First-principles data

rhombohedral HgSe2Zn(11-20) [R3m, No. 160], 10.4 Å film by r2SCAN => ionization potential (IP) 5.72 eV
cubic AsNa3S4(001) [I-43m, No. 217], 17.5 Å film by HSE06@PBE => ionization potential (IP) 6.66 eV
orthorhombic HfO4Zr(010) [Pmmn, No. 59], 7.1 Å film by LDA => ionization potential (IP) 6.33 eV
triclinic Al4AsGaSb4(010) [P1, No. 1], 6.5 Å film by HSE06@PBE => ionization potential (IP) 5.28 eV